Calculated properties

crystal  space group  system  method  theoretical gap between the highest occupied and lowest unoccupied levels [eV]
Ga4Al6P5Sb5  P1  neutral P vacancy (site 1 of 5), 40-atom cell  r²SCAN  0.000